{"formula": "hydroxylated α-cristobalite SiO2(101) (single silanols, 4.9 OH/nm²)", "case": "reaction O-Ga(NMe2)2* + H2O → O-Ga(NMe2)(OH)* + HNMe2 (co-reactant's ligand exchange; following O-H* + Ga(NMe2)3 → O-Ga(NMe2)2* + HNMe2; the grafted Ga is bonded to one O and one OH of the surface), cell area 1.63 nm²", "xc": "r²SCAN+rVV10", "remark": "this method missed its lab check on barriers; a barrierless path may exist", "energy barrier relative to the adsorbed reactants [eV]": 0.26, "transition-state energy relative to the separated reactants [eV]": -0.70, "reverse activation energy relative to the adsorbed products [eV]": 0.71, "maximum rise in energy from any state to a later one on the full reaction and desorption profile [eV]": 1.26}